Relaxed structures from a DFT study of these cases:
- a 2-atom Ni cluster on Si(111), with one CH3 on each top Si atom
- a single Ni adatom on Si(111), with one CH3 on each top Si atom
- a 3-atom Ni cluster on Si(111), with one CH3 on each top Si atom
- a 4-atom Ni cluster on Si(111), with one CH3 on each top Si atom
- a 5-atom Ni cluster on Si(111), with one CH3 on each top Si atom
- a 6-atom Ni cluster on Si(111), with one CH3 on each top Si atom

They can include metastable forms and reference structures, such as a clean host or a free molecule. Learned potentials proposed many of the starting structures, and made any amorphous part.

A slab (C9H36Ni4Si54), relaxed in r2SCAN+rVV10 with the first 27 atoms held:
103
Lattice="11.531 0 0 -5.7655 9.9861 0 0 0 29.4" pbc="T T F"
H 1.919 1.111 2
H 5.762 1.111 2
H 9.606 1.111 2
H -0.003 4.44 2
H 3.841 4.44 2
H 7.684 4.44 2
H -1.925 7.769 2
H 1.919 7.769 2
H 5.762 7.769 2
Si 1.919 1.111 3.496
Si 5.762 1.111 3.496
Si 9.606 1.111 3.496
Si -0.003 4.44 3.496
Si 3.841 4.44 3.496
Si 7.684 4.44 3.496
Si -1.925 7.769 3.496
Si 1.919 7.769 3.496
Si 5.762 7.769 3.496
Si 3.841 0.002 4.28
Si 7.684 0.002 4.28
Si 11.528 0.002 4.28
Si 1.919 3.33 4.28
Si 5.762 3.33 4.28
Si 9.606 3.33 4.28
Si -0.003 6.659 4.28
Si 3.841 6.659 4.28
Si 7.684 6.659 4.28
Si 3.8 0.013 6.638
Si 7.666 0.02 6.615
Si 11.414 0.086 6.602
Si 1.928 3.329 6.638
Si -1.933 3.356 6.627
Si 5.757 3.359 6.628
Si -3.89 6.736 6.631
Si 0.002 6.675 6.633
Si 3.781 6.682 6.619
Si 3.861 2.225 7.432
Si 7.69 2.201 7.449
Ni 7.706 4.554 7.445
Si 5.679 5.616 7.442
Si 0.043 8.877 7.45
Si 3.799 8.885 7.438
Si -4.01 8.969 7.369
Si -0.013 2.268 7.452
Si 1.908 5.535 7.457
Si -1.799 5.535 7.612
Ni -2.036 7.857 7.702
Ni -3.472 6.39 9.285
Si -3.877 8.715 9.681
Ni -1.878 9.751 9.737
Si 0.111 2.067 9.798
Si 3.912 2.153 9.772
Si 7.727 2.158 9.795
Si 2.071 5.447 9.817
Si 5.842 5.531 9.782
Si 0.161 8.743 9.797
Si 3.875 8.837 9.795
Si -1.59 5.32 9.936
Si 2.034 0.963 10.6
Si 5.837 1 10.601
Si 9.658 1.058 10.588
Si 4 4.34 10.612
Si 7.845 4.376 10.576
Si -1.805 7.576 10.593
Si 2.035 7.651 10.644
Si 5.771 7.715 10.621
Si 0.278 4.22 10.722
C 1.985 1.004 12.504
C 5.815 1.045 12.506
C 9.64 1.056 12.494
C 3.967 4.346 12.512
C 7.727 4.418 12.478
C -1.95 7.68 12.495
C 1.981 7.668 12.545
C 5.794 7.734 12.522
C 0.232 4.257 12.624
H 6.699 4.311 12.827
H -2.99 7.746 12.82
H 2.492 0.132 12.919
H 6.355 0.19 12.918
H 10.262 0.252 12.891
H 8.625 0.915 12.87
H 0.957 1.01 12.872
H 4.793 1.006 12.886
H 2.485 1.895 12.888
H 6.287 1.954 12.884
H 10.017 2 12.89
H 4.578 3.538 12.917
H 8.313 3.6 12.902
H 2.949 4.218 12.882
H 4.352 5.29 12.9
H 8.124 5.356 12.869
H 6.408 6.92 12.91
H 0.957 7.524 12.895
H 4.782 7.609 12.912
H -1.426 8.562 12.867
H 2.347 8.616 12.941
H 6.191 8.675 12.904
H -0.796 4.13 12.969
H 0.593 5.217 12.996
H -1.506 6.796 12.958
H 2.594 6.865 12.96
H 0.836 3.466 13.07

A slab (C9H36Ni4Si54), relaxed in PBEsol with the first 27 atoms held:
103
Lattice="11.531 0 0 -5.7655 9.9861 0 0 0 29.4" pbc="T T F"
H 1.919 1.111 2
H 5.762 1.111 2
H 9.606 1.111 2
H -0.003 4.44 2
H 3.841 4.44 2
H 7.684 4.44 2
H -1.925 7.769 2
H 1.919 7.769 2
H 5.762 7.769 2
Si 1.919 1.111 3.496
Si 5.762 1.111 3.496
Si 9.606 1.111 3.496
Si -0.003 4.44 3.496
Si 3.841 4.44 3.496
Si 7.684 4.44 3.496
Si -1.925 7.769 3.496
Si 1.919 7.769 3.496
Si 5.762 7.769 3.496
Si 3.841 0.002 4.28
Si 7.684 0.002 4.28
Si 11.528 0.002 4.28
Si 1.919 3.33 4.28
Si 5.762 3.33 4.28
Si 9.606 3.33 4.28
Si -0.003 6.659 4.28
Si 3.841 6.659 4.28
Si 7.684 6.659 4.28
Si 0 0.008 6.64
Si 3.872 0.016 6.617
Si 7.667 0.01 6.618
Si -1.924 3.334 6.622
Si 1.919 3.331 6.621
Si 5.767 3.293 6.616
Si -0.007 6.655 6.622
Si 3.838 6.652 6.64
Si 7.679 6.662 6.643
Si -0.003 2.236 7.418
Si 3.832 2.226 7.411
Si 7.7 2.221 7.411
Si -1.921 5.547 7.42
Si 1.906 5.543 7.418
Si 5.758 5.5 7.377
Si -3.809 8.905 7.378
Si 0.002 8.864 7.411
Si 3.818 8.891 7.382
Ni 5.798 7.743 8.269
Si 5.771 5.429 9.739
Si -3.74 8.934 9.74
Si 3.744 8.932 9.741
Si 3.834 2.225 9.754
Si 7.699 2.225 9.754
Si -0.002 2.28 9.771
Si -1.864 5.518 9.773
Si 1.872 5.514 9.771
Si 0.001 8.864 9.754
Ni 3.889 6.681 9.867
Ni 7.651 6.677 9.878
Ni 5.769 9.934 9.867
Si 5.767 1.109 10.532
Si 9.599 1.144 10.618
Si 1.927 1.156 10.616
Si 3.822 4.41 10.618
Si 7.729 4.409 10.619
Si 1.88 7.746 10.615
Si -1.882 7.759 10.622
Si 0.003 4.437 10.658
Si 5.767 7.766 10.712
C 5.766 1.109 12.437
C 1.964 1.153 12.517
C 9.58 1.151 12.521
C 3.821 4.387 12.521
C 7.707 4.373 12.52
C -1.862 7.772 12.524
C 1.865 7.779 12.517
C 0.002 4.436 12.55
C 5.771 7.761 12.616
H 6.438 0.328 12.829
H 4.755 0.917 12.829
H 6.106 2.08 12.829
H 2.561 0.303 12.887
H 10.172 0.306 12.903
H 0.944 1.05 12.917
H 8.553 1.066 12.911
H 2.407 2.079 12.915
H 10.021 2.08 12.915
H 4.407 3.54 12.911
H 8.285 3.525 12.916
H 0.639 3.626 12.935
H -1.019 4.289 12.934
H 2.795 4.306 12.914
H 6.673 4.284 12.889
H 4.257 5.322 12.906
H 8.13 5.307 12.922
H 0.384 5.394 12.936
H -1.278 6.925 12.917
H 2.465 6.947 12.916
H -2.889 7.683 12.909
H 0.842 7.7 12.915
H -1.42 8.703 12.914
H 2.304 8.72 12.887
H 6.125 6.791 12.997
H 4.756 7.941 13.003
H 6.436 8.55 13

A slab (C9H36Ni4Si54), relaxed in rev-vdW-DF2 with the first 27 atoms held:
103
Lattice="11.531 0 0 -5.7655 9.9861 0 0 0 29.4" pbc="T T F"
H 1.919 1.111 2
H 5.762 1.111 2
H 9.606 1.111 2
H -0.003 4.44 2
H 3.841 4.44 2
H 7.684 4.44 2
H -1.925 7.769 2
H 1.919 7.769 2
H 5.762 7.769 2
Si 1.919 1.111 3.496
Si 5.762 1.111 3.496
Si 9.606 1.111 3.496
Si -0.003 4.44 3.496
Si 3.841 4.44 3.496
Si 7.684 4.44 3.496
Si -1.925 7.769 3.496
Si 1.919 7.769 3.496
Si 5.762 7.769 3.496
Si 3.841 0.002 4.28
Si 7.684 0.002 4.28
Si 11.528 0.002 4.28
Si 1.919 3.33 4.28
Si 5.762 3.33 4.28
Si 9.606 3.33 4.28
Si -0.003 6.659 4.28
Si 3.841 6.659 4.28
Si 7.684 6.659 4.28
Si 0 0.014 6.647
Si 3.869 0.015 6.631
Si 7.668 0.01 6.632
Si -1.923 3.335 6.634
Si 1.918 3.332 6.634
Si 5.766 3.297 6.63
Si -0.007 6.655 6.634
Si 3.832 6.65 6.647
Si 7.684 6.658 6.65
Si -0.003 2.239 7.444
Si 3.831 2.227 7.437
Si 7.699 2.223 7.437
Si -1.918 5.545 7.446
Si 1.903 5.542 7.444
Si 5.758 5.506 7.402
Si -3.814 8.903 7.402
Si 0.001 8.864 7.437
Si 3.821 8.89 7.406
Ni 5.799 7.744 8.334
Si 3.833 2.225 9.791
Si 7.697 2.225 9.791
Si -0.003 2.28 9.808
Si 5.769 5.416 9.778
Si -1.867 5.519 9.81
Si 1.871 5.515 9.808
Si -3.729 8.942 9.778
Si 0 8.865 9.791
Si 3.732 8.94 9.78
Ni 3.899 6.688 9.966
Ni 7.637 6.685 9.973
Ni 5.768 9.922 9.965
Si 5.765 1.109 10.574
Si 1.932 1.163 10.669
Si 9.591 1.151 10.671
Si 0.001 4.438 10.698
Si 3.818 4.402 10.671
Si 7.729 4.401 10.672
Si 1.871 7.749 10.669
Si -1.875 7.762 10.674
Si 5.766 7.767 10.816
C 5.765 1.109 12.49
C 1.964 1.153 12.581
C 9.575 1.159 12.583
C 0 4.437 12.601
C 3.815 4.382 12.584
C 7.704 4.375 12.583
C -1.857 7.771 12.587
C 1.864 7.782 12.58
C 5.767 7.763 12.729
H 2.542 0.291 12.947
H 6.431 0.328 12.882
H 4.755 0.923 12.882
H 6.108 2.077 12.882
H 6.669 4.307 12.949
H 2.32 8.713 12.947
H 10.154 0.307 12.965
H 0.943 1.064 12.977
H 8.552 1.091 12.978
H 2.42 2.066 12.988
H 10.032 2.079 12.976
H 4.385 3.53 12.979
H 8.265 3.522 12.989
H 0.622 3.618 12.988
H -1.021 4.308 12.987
H 2.79 4.319 12.975
H 4.264 5.309 12.967
H 8.139 5.303 12.981
H 0.398 5.386 12.988
H -1.291 6.915 12.978
H 2.451 6.942 12.977
H -2.884 7.697 12.97
H 0.845 7.72 12.987
H -1.403 8.691 12.982
H 6.081 6.781 13.112
H 4.761 7.983 13.115
H 6.462 8.524 13.114

A slab (C9H36Ni4Si54), relaxed in PBEsol with the first 27 atoms held:
103
Lattice="11.531 0 0 -5.7655 9.9861 0 0 0 29.4" pbc="T T F"
H 1.919 1.111 2
H 5.762 1.111 2
H 9.606 1.111 2
H -0.003 4.44 2
H 3.841 4.44 2
H 7.684 4.44 2
H -1.925 7.769 2
H 1.919 7.769 2
H 5.762 7.769 2
Si 1.919 1.111 3.496
Si 5.762 1.111 3.496
Si 9.606 1.111 3.496
Si -0.003 4.44 3.496
Si 3.841 4.44 3.496
Si 7.684 4.44 3.496
Si -1.925 7.769 3.496
Si 1.919 7.769 3.496
Si 5.762 7.769 3.496
Si 3.841 0.002 4.28
Si 7.684 0.002 4.28
Si 11.528 0.002 4.28
Si 1.919 3.33 4.28
Si 5.762 3.33 4.28
Si 9.606 3.33 4.28
Si -0.003 6.659 4.28
Si 3.841 6.659 4.28
Si 7.684 6.659 4.28
Si 3.784 0.021 6.645
Si 7.652 0.026 6.61
Si 11.387 0.104 6.596
Si 1.919 3.337 6.634
Si 5.751 3.372 6.625
Si 9.583 3.365 6.623
Si -0.01 6.686 6.63
Si 3.759 6.692 6.614
Si 7.627 6.741 6.631
Si -4.035 8.98 7.349
Si 3.854 2.237 7.423
Si 7.68 2.206 7.44
Si -0.027 2.283 7.447
Si 5.662 5.634 7.429
Si 0.029 8.886 7.45
Si 3.78 8.894 7.437
Ni 7.689 4.552 7.478
Si 1.891 5.541 7.453
Si -1.799 5.533 7.611
Ni -2.05 7.862 7.707
Ni -3.463 6.382 9.266
Ni -1.881 9.756 9.633
Si -3.891 8.701 9.655
Si 0.115 2.058 9.788
Si 3.911 2.161 9.757
Si 7.719 2.168 9.781
Si 2.085 5.447 9.808
Si 5.855 5.553 9.764
Si 0.162 8.741 9.79
Si 3.861 8.85 9.791
Si -1.561 5.31 9.931
Si 2.043 0.951 10.571
Si 5.829 1 10.577
Si 9.649 1.071 10.58
Si 4.021 4.348 10.598
Si 7.86 4.385 10.554
Si -1.81 7.58 10.556
Si 2.034 7.648 10.642
Si 5.753 7.73 10.619
Si 0.307 4.205 10.722
C 1.994 0.979 12.476
C 5.786 1.054 12.482
C 9.62 1.074 12.485
C 3.975 4.356 12.497
C 7.723 4.436 12.455
C -1.979 7.705 12.455
C 1.966 7.67 12.542
C 5.774 7.754 12.52
C 0.254 4.241 12.624
H 0.953 0.958 12.841
H 6.685 4.302 12.798
H 8.094 5.398 12.844
H -3.032 7.752 12.771
H -1.471 8.61 12.826
H 2.526 0.107 12.888
H 6.362 0.217 12.909
H 10.279 0.29 12.892
H 8.599 0.892 12.857
H 4.751 0.979 12.854
H 2.475 1.89 12.867
H 6.222 1.994 12.857
H 9.958 2.044 12.882
H 4.614 3.559 12.909
H 8.336 3.631 12.892
H 2.947 4.199 12.861
H 4.333 5.322 12.888
H -1.519 6.825 12.934
H 6.421 6.955 12.913
H 0.934 7.488 12.886
H 4.756 7.595 12.91
H 2.295 8.643 12.938
H 6.142 8.719 12.901
H -0.78 4.075 12.968
H 0.582 5.224 12.999
H 2.614 6.886 12.968
H 0.894 3.464 13.07

A slab (C9H36Ni4Si54), relaxed in rev-vdW-DF2 with the first 27 atoms held:
103
Lattice="11.531 0 0 -5.7655 9.9861 0 0 0 29.4" pbc="T T F"
H 1.919 1.111 2
H 5.762 1.111 2
H 9.606 1.111 2
H -0.003 4.44 2
H 3.841 4.44 2
H 7.684 4.44 2
H -1.925 7.769 2
H 1.919 7.769 2
H 5.762 7.769 2
Si 1.919 1.111 3.496
Si 5.762 1.111 3.496
Si 9.606 1.111 3.496
Si -0.003 4.44 3.496
Si 3.841 4.44 3.496
Si 7.684 4.44 3.496
Si -1.925 7.769 3.496
Si 1.919 7.769 3.496
Si 5.762 7.769 3.496
Si 3.841 0.002 4.28
Si 7.684 0.002 4.28
Si 11.528 0.002 4.28
Si 1.919 3.33 4.28
Si 5.762 3.33 4.28
Si 9.606 3.33 4.28
Si -0.003 6.659 4.28
Si 3.841 6.659 4.28
Si 7.684 6.659 4.28
Si 3.803 0.016 6.649
Si 7.67 0.024 6.623
Si 11.406 0.094 6.608
Si -1.927 3.35 6.634
Si 1.933 3.329 6.646
Si 5.759 3.362 6.636
Si 0.015 6.678 6.64
Si 3.779 6.684 6.626
Si 7.626 6.752 6.631
Si 3.867 2.226 7.449
Ni 7.719 4.568 7.441
Si -4.02 8.981 7.388
Si 7.693 2.2 7.473
Si -0.008 2.271 7.471
Si 1.912 5.533 7.476
Si 5.674 5.622 7.464
Si 0.054 8.88 7.474
Si 3.799 8.886 7.457
Si -1.767 5.522 7.641
Ni -2.039 7.844 7.707
Ni -3.464 6.384 9.326
Si -3.889 8.703 9.706
Ni -1.872 9.726 9.748
Si 0.123 2.056 9.825
Si 3.927 2.146 9.795
Si 7.736 2.157 9.825
Si 2.092 5.436 9.844
Si 5.854 5.533 9.81
Si 0.186 8.735 9.827
Si 3.877 8.837 9.823
Si -1.556 5.301 9.969
Si 2.047 0.953 10.63
Si 5.853 0.991 10.637
Si 9.665 1.056 10.624
Si 4.021 4.329 10.645
Si 7.867 4.371 10.615
Si -1.782 7.557 10.633
Si 2.05 7.637 10.683
Si 5.763 7.713 10.667
Si 0.31 4.201 10.764
C 2.003 0.988 12.544
C 9.648 1.052 12.538
C 7.746 4.417 12.526
C -1.921 7.667 12.544
C 5.824 1.036 12.552
C 3.987 4.336 12.554
C 1.992 7.655 12.593
C 5.795 7.733 12.577
C 0.254 4.243 12.673
H 10.3 0.261 12.938
H 8.632 0.877 12.918
H 0.969 0.983 12.918
H 4.795 0.976 12.933
H 2.5 1.889 12.931
H 6.28 1.961 12.933
H 9.998 2.013 12.939
H 2.965 4.18 12.927
H 6.714 4.286 12.878
H 4.351 5.296 12.945
H 8.124 5.372 12.915
H 0.963 7.485 12.944
H -2.968 7.731 12.875
H -1.394 8.557 12.915
H 2.523 0.113 12.957
H 6.385 0.187 12.967
H 4.621 3.538 12.963
H 8.357 3.609 12.957
H -0.779 4.092 13.018
H 0.593 5.22 13.047
H -1.468 6.779 13.009
H 2.628 6.863 13.013
H 6.436 6.929 12.962
H 4.782 7.582 12.978
H 2.336 8.62 12.992
H 6.174 8.691 12.96
H 0.879 3.463 13.127

A slab (C9H36Ni5Si54), relaxed in r2SCAN+rVV10 with the first 27 atoms held:
104
Lattice="11.531 0 0 -5.7655 9.9861 0 0 0 29.4" pbc="T T F"
H 1.919 1.111 2
H 5.762 1.111 2
H 9.606 1.111 2
H -0.003 4.44 2
H 3.841 4.44 2
H 7.684 4.44 2
H -1.925 7.769 2
H 1.919 7.769 2
H 5.762 7.769 2
Si 1.919 1.111 3.496
Si 5.762 1.111 3.496
Si 9.606 1.111 3.496
Si -0.003 4.44 3.496
Si 3.841 4.44 3.496
Si 7.684 4.44 3.496
Si -1.925 7.769 3.496
Si 1.919 7.769 3.496
Si 5.762 7.769 3.496
Si 3.841 0.002 4.28
Si 7.684 0.002 4.28
Si 11.528 0.002 4.28
Si 1.919 3.33 4.28
Si 5.762 3.33 4.28
Si 9.606 3.33 4.28
Si -0.003 6.659 4.28
Si 3.841 6.659 4.28
Si 7.684 6.659 4.28
Si 11.498 0.054 6.629
Si 5.721 3.198 6.592
Si 1.86 3.332 6.629
Si 9.586 3.343 6.627
Si 0.123 6.649 6.63
Si 4.024 6.554 6.638
Si -3.754 6.759 6.593
Si 1.991 9.883 6.63
Si -1.92 9.984 6.629
Si 7.661 2.109 7.388
Si 3.74 2.217 7.422
Si -1.84 5.626 7.391
Si 0.012 8.869 7.409
Si -3.895 8.966 7.422
Si -0.052 2.251 7.452
Si 2.032 5.523 7.47
Si 3.921 8.796 7.472
Si 6.641 5.04 7.783
Ni 4.446 4.691 7.911
Ni 5.848 7.115 7.914
Ni 8.463 3.988 8.621
Si 3.704 2.24 9.776
Si 7.613 2.174 9.762
Si -0.094 2.275 9.813
Ni 5.659 3.478 9.835
Si -1.92 5.629 9.767
Si 1.83 5.582 9.818
Ni 7.507 6.674 9.844
Si -0.085 8.924 9.75
Si 3.771 8.945 9.819
Si -3.93 8.99 9.775
Si 5.447 5.735 9.863
Si 5.654 1.144 10.578
Si 1.824 1.169 10.645
Si 9.527 1.158 10.636
Si -0.076 4.487 10.636
Si -2.004 7.837 10.581
Si 1.837 7.819 10.572
Si 3.672 4.455 10.714
Si 7.515 4.533 10.698
Si 5.672 7.921 10.713
C 1.857 1.143 12.543
C 5.693 1.111 12.481
C 9.582 1.131 12.537
C -0.012 4.469 12.538
C -1.962 7.823 12.485
C 1.862 7.807 12.477
C 3.716 4.441 12.619
C 7.813 4.357 12.568
C 5.693 7.873 12.618
H 6.721 1.038 12.843
H 8.865 4.426 12.846
H 2.876 7.644 12.845
H 1.259 0.315 12.926
H 5.138 0.257 12.873
H 8.959 0.33 12.938
H 2.877 1.025 12.912
H 10.604 0.972 12.885
H 5.258 2.024 12.89
H -0.584 3.635 12.947
H 1.018 4.372 12.885
H -0.42 5.395 12.949
H -2.507 6.958 12.867
H 1.23 7.01 12.873
H -0.937 7.777 12.857
H -2.429 8.721 12.893
H 1.502 8.754 12.882
H 1.451 2.07 12.951
H 9.231 2.076 12.952
H 7.404 3.422 12.954
H 3.206 3.565 13.023
H 4.754 4.411 12.958
H 3.243 5.335 13.028
H 5.174 6.979 12.97
H 6.719 7.831 12.986
H 7.287 5.182 13.056
H 5.2 8.745 13.053

A slab (C9H36Ni5Si54), relaxed in r2SCAN+rVV10 with the first 27 atoms held:
104
Lattice="11.531 0 0 -5.7655 9.9861 0 0 0 29.4" pbc="T T F"
H 1.919 1.111 2
H 5.762 1.111 2
H 9.606 1.111 2
H -0.003 4.44 2
H 3.841 4.44 2
H 7.684 4.44 2
H -1.925 7.769 2
H 1.919 7.769 2
H 5.762 7.769 2
Si 1.919 1.111 3.496
Si 5.762 1.111 3.496
Si 9.606 1.111 3.496
Si -0.003 4.44 3.496
Si 3.841 4.44 3.496
Si 7.684 4.44 3.496
Si -1.925 7.769 3.496
Si 1.919 7.769 3.496
Si 5.762 7.769 3.496
Si 3.841 0.002 4.28
Si 7.684 0.002 4.28
Si 11.528 0.002 4.28
Si 1.919 3.33 4.28
Si 5.762 3.33 4.28
Si 9.606 3.33 4.28
Si -0.003 6.659 4.28
Si 3.841 6.659 4.28
Si 7.684 6.659 4.28
Si 0.011 0.013 6.624
Si 7.672 0.015 6.624
Si 3.969 0.105 6.59
Si 1.878 3.343 6.647
Si 9.567 3.309 6.628
Si 5.759 3.406 6.63
Si 0.054 6.643 6.63
Si -3.685 6.76 6.599
Si 3.941 6.684 6.656
Si -3.687 9.01 7.309
Si -0.046 2.212 7.432
Si 7.623 2.223 7.431
Si -1.864 5.519 7.406
Si 0.015 8.852 7.431
Si 3.79 2.264 7.486
Si 6.001 5.616 7.499
Si 3.778 8.873 7.458
Si 1.891 5.522 7.569
Ni 4.026 4.639 7.75
Ni 5.906 7.909 7.784
Ni 7.191 6.386 9.549
Si -4.006 8.707 9.596
Si -2.158 5.419 9.733
Si 3.581 2.021 9.82
Si -0.205 2.052 9.771
Si 7.513 2.083 9.77
Si 5.345 5.117 9.789
Si -0.22 8.748 9.77
Si 3.448 8.666 9.776
Ni 5.477 9.672 9.81
Si 1.462 5.296 9.895
Ni 3.455 6.348 9.875
Si -2.161 7.611 10.537
Si 1.664 0.877 10.606
Si 9.366 0.905 10.621
Si 5.566 0.979 10.565
Si 7.386 4.272 10.605
Si 5.423 7.468 10.579
Si -0.412 4.191 10.702
Si 1.56 7.545 10.713
Si 3.386 4.155 10.777
C -2.159 7.634 12.436
C 1.709 0.9 12.509
C 5.603 0.987 12.47
C 9.379 0.977 12.522
C 7.479 4.301 12.501
C 5.554 7.563 12.478
C -0.347 4.224 12.595
C 1.608 7.636 12.612
C 3.511 4.172 12.676
H 6.616 0.845 12.848
H -2.779 6.829 12.833
H -1.143 7.5 12.814
H 6.586 7.726 12.797
H -2.541 8.58 12.822
H 1.153 0.054 12.915
H 8.838 0.123 12.934
H 4.979 0.185 12.87
H 2.734 0.851 12.882
H 10.401 0.936 12.903
H 1.256 1.817 12.891
H 5.226 1.933 12.862
H 8.905 1.886 12.894
H 6.93 3.456 12.922
H 0.687 4.115 12.928
H 8.509 4.241 12.855
H 7.043 5.221 12.89
H 5.205 6.627 12.923
H 4.946 8.379 12.873
H -0.93 3.413 13.032
H 4.558 4.153 12.986
H -0.73 5.171 12.976
H 1.059 6.799 13.049
H 2.641 7.57 12.96
H 1.173 8.563 12.987
H 3.008 3.314 13.125
H 3.063 5.086 13.072

A slab (C9H36Ni5Si54), relaxed in r2SCAN+rVV10 with the first 27 atoms held:
104
Lattice="11.531 0 0 -5.7655 9.9861 0 0 0 29.4" pbc="T T F"
H 1.919 1.111 2
H 5.762 1.111 2
H 9.606 1.111 2
H -0.003 4.44 2
H 3.841 4.44 2
H 7.684 4.44 2
H -1.925 7.769 2
H 1.919 7.769 2
H 5.762 7.769 2
Si 1.919 1.111 3.496
Si 5.762 1.111 3.496
Si 9.606 1.111 3.496
Si -0.003 4.44 3.496
Si 3.841 4.44 3.496
Si 7.684 4.44 3.496
Si -1.925 7.769 3.496
Si 1.919 7.769 3.496
Si 5.762 7.769 3.496
Si 3.841 0.002 4.28
Si 7.684 0.002 4.28
Si 11.528 0.002 4.28
Si 1.919 3.33 4.28
Si 5.762 3.33 4.28
Si 9.606 3.33 4.28
Si -0.003 6.659 4.28
Si 3.841 6.659 4.28
Si 7.684 6.659 4.28
Si 3.825 0.012 6.625
Si 11.507 0.034 6.631
Si -1.88 3.337 6.628
Si 2.006 3.337 6.621
Si 0.008 6.647 6.622
Si 3.847 6.636 6.63
Si -3.855 6.716 6.627
Si 1.879 9.899 6.608
Si 5.838 3.304 6.661
Si 7.804 2.085 7.41
Si 3.893 2.212 7.447
Si 0.077 2.287 7.39
Si 1.926 5.538 7.422
Si -1.945 5.566 7.362
Si 5.776 5.562 7.399
Si 3.813 8.85 7.398
Si -3.872 8.93 7.423
Si -0.057 8.853 7.414
Ni 7.443 4.14 8.349
Ni 10.089 0.917 8.432
Si -1.896 5.53 9.713
Si 7.598 2.04 9.802
Si 3.73 2.146 9.804
Si 0.039 2.183 9.782
Ni 9.49 3.25 9.832
Si 1.883 5.519 9.766
Si 5.624 5.543 9.775
Si -0.066 8.838 9.756
Si -3.891 8.887 9.777
Si 3.819 8.873 9.772
Ni 7.642 6.528 9.921
Ni 5.716 3.293 10.025
Si 1.881 7.755 10.529
Si -0.025 4.412 10.595
Si -1.971 7.755 10.608
Si 5.703 7.758 10.625
Si 5.657 1.013 10.667
Si 1.866 1.056 10.678
Si 9.558 1.068 10.705
Si 3.733 4.386 10.663
Si 7.647 4.377 10.757
C 1.893 7.755 12.435
C -0.016 4.426 12.496
C -1.922 7.743 12.509
C 5.712 7.767 12.529
C 5.701 0.973 12.568
C 9.69 1.01 12.6
C 1.909 1.063 12.57
C 3.712 4.442 12.565
C 7.695 4.371 12.661
H 2.54 6.964 12.819
H 0.89 7.592 12.834
H 2.26 8.707 12.821
H 6.253 0.108 12.942
H 2.533 0.249 12.944
H 10.267 0.153 12.943
H 6.183 1.879 12.941
H 2.316 2.005 12.942
H 0.561 3.582 12.88
H -1.032 4.338 12.882
H 0.426 5.343 12.889
H 4.202 5.351 12.921
H -1.356 6.882 12.869
H 6.246 6.89 12.9
H -2.934 7.67 12.913
H 4.698 7.75 12.933
H -1.454 8.644 12.905
H 6.218 8.652 12.918
H 0.906 0.94 12.979
H 4.692 0.939 12.984
H 8.684 0.931 13.02
H 10.146 1.924 12.982
H 8.073 3.417 13.033
H 4.261 3.59 12.97
H 2.697 4.426 12.966
H 8.336 5.171 13.037
H 6.689 4.522 13.058

A slab (C9H36Ni5Si54), relaxed in r2SCAN+rVV10 with the first 27 atoms held:
104
Lattice="11.531 0 0 -5.7655 9.9861 0 0 0 29.4" pbc="T T F"
H 1.919 1.111 2
H 5.762 1.111 2
H 9.606 1.111 2
H -0.003 4.44 2
H 3.841 4.44 2
H 7.684 4.44 2
H -1.925 7.769 2
H 1.919 7.769 2
H 5.762 7.769 2
Si 1.919 1.111 3.496
Si 5.762 1.111 3.496
Si 9.606 1.111 3.496
Si -0.003 4.44 3.496
Si 3.841 4.44 3.496
Si 7.684 4.44 3.496
Si -1.925 7.769 3.496
Si 1.919 7.769 3.496
Si 5.762 7.769 3.496
Si 3.841 0.002 4.28
Si 7.684 0.002 4.28
Si 11.528 0.002 4.28
Si 1.919 3.33 4.28
Si 5.762 3.33 4.28
Si 9.606 3.33 4.28
Si -0.003 6.659 4.28
Si 3.841 6.659 4.28
Si 7.684 6.659 4.28
Si -1.868 3.303 6.586
Si 1.959 3.304 6.641
Si 5.79 3.319 6.626
Si 0.052 6.638 6.582
Si 3.846 6.649 6.639
Si -5.761 9.977 6.635
Si -1.903 9.967 6.628
Si 1.95 9.973 6.643
Si 7.664 6.669 6.65
Si 0.024 2.207 7.411
Si 3.882 2.196 7.406
Si 7.7 2.209 7.423
Si -1.899 5.546 7.389
Si 1.931 5.528 7.419
Si 5.757 5.538 7.397
Si -3.842 8.884 7.394
Si 0.019 8.878 7.428
Si 3.857 8.864 7.435
Ni 0.041 4.383 8.55
Ni 9.085 3.728 8.744
Ni -0.559 6.895 8.753
Ni -3.297 6.352 9.114
Si 5.789 5.551 9.732
Si -3.838 8.836 9.727
Si -0.026 2.181 9.833
Si 3.899 2.185 9.756
Si 7.677 2.185 9.808
Si 1.918 5.593 9.844
Si 0.02 8.913 9.816
Si 3.86 8.866 9.783
Ni 1.939 3.319 9.868
Si -1.564 5.345 10.075
Si 7.716 4.45 10.528
Si -1.905 7.73 10.529
Si 5.779 7.752 10.548
Si 1.943 1.038 10.588
Si 5.77 1.117 10.605
Si 9.597 1.081 10.615
Si 3.9 4.448 10.591
Si 1.938 7.8 10.622
Si 0.224 4.309 11.044
C 7.785 4.439 12.436
C -1.857 7.677 12.433
C 2.016 0.964 12.491
C 5.811 1.108 12.502
C 9.662 1.076 12.515
C 3.99 4.423 12.495
C 5.821 7.727 12.451
C 1.977 7.766 12.524
H 3.049 0.936 12.842
H 7.18 3.625 12.839
H 8.809 4.315 12.793
H 5.025 4.432 12.841
H 7.398 5.377 12.838
H -2.486 6.883 12.837
H 5.205 6.918 12.847
H -0.833 7.496 12.764
H 6.84 7.587 12.815
H 1.507 0.076 12.87
H 5.224 0.279 12.9
H 9.034 0.287 12.932
H 10.686 0.911 12.857
H 6.837 1.001 12.857
H 1.541 1.845 12.925
H 5.411 2.04 12.906
H 9.321 2.033 12.914
H 3.503 3.528 12.889
C 0.284 4.259 12.946
H 3.484 5.292 12.92
H 1.375 6.939 12.905
H 2.998 7.635 12.888
H -2.185 8.629 12.855
H 1.582 8.693 12.943
H 5.446 8.668 12.859
H -0.271 3.398 13.324
H 1.31 4.199 13.312
H -0.18 5.163 13.345
